DFT results

| compound | case | theory | remark | classical electron trapping barrier from configuration-coordinate potential energy curves, defect charge 0 before capture [eV] | Marcus barrier height for electron trapping at the defect with charge 0 [eV] |
|---|---|---|---|---|---|
| monoclinic HfO2 | oxygen vacancy defect (Vac(O)), at the O site with 4 Hf neighbors (average distance 2.20 Å), spin moment 0 μB in the 0 charge state and 1 μB in the -1 charge state | HISS | such barriers missed their lab check, and real ones can be far lower | 0.03 | 0.03 |